Si(001)-(2×1):H surface, band of the Si-H stretch of SiH2 bonded to two Si (4 modes per cell) at the reacting site before the step H* + H* → H2(g) (with both atoms from the first of two neighbouring top atoms that aren't dimerised (SiH-H and SiH-H); each site atom also has an outer H), 2.4 nm² cell / PBEsol / ω_harm (intensity-weighted mean) 2096 1/cm